When Na₂TiO₃ (space group C2/c) is calculated with HSE06 (remark: without LO-TO splitting), the top zone-centre optical mode is 691 cm^-1.
When NaBaBO₃ (space group C2/m) is calculated with r²SCAN+rVV10, the enthalpy of formation is -2.79 eV/atom.
When CaCdGe₂N₄ (space group I4̄) is calculated with HSE06, the magnetization M is 0.00 μ_B/atom.
We ran r2SCAN on Ni3Sn (space group P63/mmc) and found that its transport spin polarisation Pt (negative for minority spin) is 0.0 %, its minimum plasma energy ħω_p over all directions is 3.37 eV, its plasma frequency maximized over polarization directions is 5.25 eV, its resistivity–MFP product is 12.8 10⁻¹⁶ Ω m², its product of bulk resistivity and mean free path along the most favourable axis is 7.6 10⁻¹⁶ Ω m² and its resistivity scaling figure of merit ρ0 × λ (worst axis) is 19.4 10⁻¹⁶ Ω m².